First-principles data

1. diffusion of the Ru vacancy along the Σ9 (221)[1-10] symmetric tilt grain boundary in CsCl-type RuAl: DFT-PBEsol (remark: not checked against measurements) defect segregation energy with respect to bulk RuAl (negative = bound) -0.87 eV
2. fluorinated (-111) facet of m-HfO2 carrying 18.3 F per nm², one impact of a neutral 25 eV Ar atom, incident along the normal, aimed at a point 0.1 Å from the highest atom, which is F, on a line that passes 0.08 Å from F 1.8 Å above the top and 0.69 Å from Hf at the top, slab at 0 K: r²SCAN molecular dynamics (remark: the total energy wasn't well conserved; one trajectory, not a mean) max. recoil KE of any O slab atom 0.57 eV, max. recoil KE of any Hf slab atom 5.40 eV, max. recoil KE of any F slab atom 13.26 eV
3. gas-phase reaction PH2(NMe2) → PH3 + MeN=CH2: transition-state theory on ωB97M-V//PBE0-D3(BJ) (remark: not checked against measurements) log10 k∞ (s⁻¹) at 200 °C -23.7, log10 k∞ (s⁻¹) at 300 °C -17.3, log10 k∞ (s⁻¹) at 400 °C -12.7
4. O-site vacancy in amorphous quaternary In–Ga–Zn–O, In:Ga:Zn = 5:1:6, structure 6, 162 atoms per cell: DD-PBE0 (remark: a learned potential made the glass; not checked against measurements) EC − ε(+2/0) with each charge state at its lowest-energy site 0.10 eV
5. Ge (space group Fd-3m, no. 227), Cu dopant on the Ge lattice site at the Shockley partial with 90° between its line and Burgers vector, Burgers vector 1/6⟨112⟩, line along ⟨110⟩, glide plane (111), core structure: glide set, with the double-period reconstruction, one defect per 16.1 Å of line: DFT-r2SCAN (remark: this method missed its lab check in Si) dislocation binding energy for a Fermi level 0.02 eV above the valence band maximum, positive if attractive 1.00 eV, dislocation binding energy for a Fermi level 0.24 eV above the valence band maximum, positive if attractive 1.04 eV
6. wurtzite AlN (space group P63mc), C on N's site next to a vacancy of N, in its lowest form at each charge: DFT-r2SCAN (remark: not checked against measurements) lowest principal elastic dipole moment at charge +2 and EF = Ev (positive sign: defect expands the lattice) 10.8 eV, intermediate principal value of the elastic dipole tensor (positive = expansive) for charge state +2, Fermi level at the VBM 11.2 eV, largest principal value of the elastic dipole tensor in charge state +2 with the Fermi level at the VBM (positive for lattice expansion) 22.9 eV
7. SiH2OC(CH3)(CHC(CH3)(O)) adsorbed on Ru/Si-terminated CsCl-type RuSi(110): RPBE//rev-vdW-DF2 (remark: the same calculation in rev-vdW-DF2 missed its lab check) formation energy relative to CH4(g), H2O(g), SiH4(g) and H2(g) 5.95 eV
8. step in which adsorbed CH3C(C)C(CH2)(CH3)O and adsorbed O react to give adsorbed CH3C(C)C(CH)(CH3)O and adsorbed OH on Ru(0001): harmonic transition-state theory on optB88-vdW//rev-vdW-DF2 (remark: the same calculation in rev-vdW-DF2 missed its lab check on barriers) log10(kf/s⁻¹) at 200 °C, per site at unit coverages -3.3, log10(kf/s⁻¹) at 300 °C, per site at unit coverages -0.5, log10(kf/s⁻¹) at 400 °C, per site at unit coverages 1.6, log10 of the reverse rate constant in s⁻¹ at 300 °C, per site at unit coverages 4.7
9. clean Si0.5Ge0.5(001)-(2×1) surface of a layer commensurate with the silicon lattice (−2.0% in-plane strain), reaction SiH4(g) → SiH3* + H* (dissociative adsorption) at the two atoms of one dimer (bare Ge and bare Ge), in-plane supercell area 2.36 nm²: transition-state theory on HSE06-D3(BJ)//r²SCAN+rVV10 (remark: r2SCAN+rVV10 missed its lab check on barriers; one random arrangement of the alloy) log10 of the rate in s⁻¹ per unoccupied site for gas-phase reactant at 1 Torr crossing the barrier at 400 °C 0.9, log10 of the rate in s⁻¹ per unoccupied site for gas-phase reactant at 1 Torr crossing the barrier at 600 °C 1.5, log10 of the rate in s⁻¹ per unoccupied site for gas-phase reactant at 1 Torr crossing the barrier at 800 °C 1.9, log10 of the rate in s⁻¹ per unoccupied site for gas-phase reactant at 1 Torr crossing the barrier at 1000 °C 2.2, log10(k/s⁻¹) from the adsorbed state at 400 °C 7.1, log10(k/s⁻¹) from the adsorbed state at 600 °C 8.1
10. Ge vacancy near the interface of pseudomorphic Si0.75Ge0.25 on Si(001), distance from interface 1 into Si0.75Ge0.25 = 2.1 Å, 4 bonds to Si: TASK (remark: one site in one model; a nearby site is lower; a lower state of another sort isn't counted; the same calculation in HSE06 missed its lab check) effective correlation energy U_eff at charge state +1 0.04 eV, effective correlation energy U_eff at charge state 0 0.63 eV, effective correlation energy U_eff at charge state -1 0.05 eV
11. amorphous hydrogenated silicon carbonitride (a-SiCN:H) containing 39 at.% hydrogen (Si36N22C28H54 model), one He atom, at the bottleneck window of one cell, a ring made up of 13 Si, 10 C and 3 N, centered 1.98 Å from the nearest atom of the guest-free glass, shortest contact r(He···H) = 2.04 Å: rev-vdW-DF2 on r²SCAN+rVV10 geometries (remark: not checked against measurements; the glass is a bond-switching model) bottleneck energy of the easiest permeation path through the glass, relative to the permeant in vacuum 0.16 eV, energy barrier for diffusion along the easiest path through the glass (highest point minus lowest-energy site) 0.21 eV
12. step in which adsorbed IrF2 and adsorbed H react to give adsorbed IrF and adsorbed HF on Ir(211): optB88-vdW//rev-vdW-DF2 (remark: this method puts whole depositions too far uphill) energy of reaction with all species adsorbed separately 0.05 eV
13. P21/c monoclinic phase of Hf0.5Zr0.5O2 with Dy dopants at 18.8% of cation sites and charge-neutralizing O vacancies at 4.69% of sites, fully relaxed, single Hf13Zr13Dy6O61 SQS: DFT (LDA) (remark: not checked against measurements; the polar phase is strongly distorted; a more distorted form of the stress-free polar phase is lower) energy relative to the polar orthorhombic Pca2_1 phase -5.2 meV per formula unit
14. low-density amorphous InGaZnO4 (5.53 g/cm³), Ga atom (bonded to 4 O; 3.74 Å from the defect) at interstitial H (charge +1; as a hydroxyl; nearest metals Zn at 2.5 Å, Ga at 2.5 Å, Zn at 2.5 Å, Ga at 2.7 Å and Zn at 3.0 Å): DFT-r2SCAN (remark: not checked against measurements; a learned potential made the glass; without the cell's charged background, about 0.2 eV higher per unit of positive charge; with the core hole its sign may differ) Ga 1s binding energy shift in the initial-state approximation, relative to the Ga mean in the pristine film -0.08 eV, defect-induced initial-state shift in the Ga 1s binding energy of the same atom 0.10 eV
15. amorphous In-Ga-Zn oxide (In:Ga:Zn = 10:1:1), In atom (with a share of the trapped electrons; neighbours O at 2.10, 2.11, 2.16 and 2.29 Å; nearest metal In at 3.20 Å; 2.28 Å from the defect) at an O vacancy (charge 0; the missing O was bonded to 3 In; nearest metals In at 1.8 Å, In at 2.3 Å, In at 2.3 Å, In at 3.1 Å and In at 3.6 Å): HSE06 ΔSCF on r²SCAN geometries (remark: not checked against measurements; a learned potential made the glass; it may ionize in a larger cell) core-electron binding energy shift ΔCEBE of In 3d from the In mean in the defect-free film -0.37 eV
16. N on O's site with added F near the interface of amorphous Al2O3 on amorphous InGaZnO4, 0.2 Å into the amorphous InGaZnO4 from interface 1: TASK (remark: one site in one model; shallow levels aren't counted; includes a wider rearrangement of the stack; its depth differs with its charge) q(EF = E_VBM), a-InGaZnO4 4 e, equilibrium charge state at EF = EC in a-InGaZnO4 -2 e